Computed values

Crystal  Space group  Method  Electron MFP at 300 K from r²SCAN [nm]
Zr5TiN6  No. 12  phonons alone in r2SCAN, at 300 K  3.8
W4Mo3  I4/mmm  phonons alone in r2SCAN, at 300 K  14.8
B19 Mg0.5Cd0.5  -  phonons alone in r2SCAN, at 300 K  21.7
Li4Sm3Ge4  No. 71  phonons alone in r2SCAN, at 300 K  9.9
ScHf5N5  No. 160  phonons alone in r2SCAN, at 300 K  5.1
Ni5SbTe2  I4/mmm  phonons alone in r2SCAN, at 300 K  5.3
LaSnO  No. 129  phonons alone in r2SCAN, at 300 K  5.8
Zr2NiGa3  No. 8  phonons alone in r2SCAN, at 300 K  4.8
Nb2RuAl3  No. 194  phonons alone in r2SCAN, at 300 K  3.6
Ti3MoC3  Cmcm  phonons alone in r2SCAN, at 300 K  6.2
HgSb2  No. 164  phonons alone in r2SCAN, at 300 K  5.9
Ag3O  No. 162  phonons alone in r2SCAN, at 300 K  13.0
YPt8P2  No. 12  phonons alone in r2SCAN, at 300 K  6.4
Hf4N3  No. 166  phonons alone in r2SCAN, at 300 K  4.8
Ca2Zn5Ge  No. 63  phonons alone in r2SCAN, at 300 K  4.0
Ba6Pd2Ag  No. 162  phonons alone in r2SCAN, at 300 K  9.8
TiSn2  No. 70  phonons alone in r2SCAN, at 300 K  10.4
NbPS  No. 71  phonons alone in r2SCAN, at 300 K  3.2
TbZrPt6  P4/mmm  phonons alone in r2SCAN, at 300 K  26.7
LaCoSi3  I4mm  phonons alone in r2SCAN, at 300 K  7.0
TiVC2  No. 166  phonons alone in r2SCAN, at 300 K  4.1
Sm2PdAs2  No. 194  phonons alone in r2SCAN, at 300 K  6.9
Sr2Rh2Zn  No. 71  phonons alone in r2SCAN, at 300 K  11.3
Nd2Er3Te6  No. 12  phonons alone in r2SCAN, at 300 K  5.6
Nb4SiC3  P63/mmc  phonons alone in r2SCAN, at 300 K  2.8
ZrBi  Cmcm  phonons alone in r2SCAN, at 300 K  3.2
Li3In2  R-3m  phonons alone in r2SCAN, at 300 K  14.9
CaAg2Zn3  No. 191  phonons alone in r2SCAN, at 300 K  9.1
Ti2CN  No. 166  phonons alone in r2SCAN, at 300 K  7.0
BaAg2Zn3  No. 63  phonons alone in r2SCAN, at 300 K  4.9
ScTiB4  No. 191  phonons alone in r2SCAN, at 300 K  17.3
hexagonal NbSi2  -  phonons alone in r2SCAN, at 300 K  8.0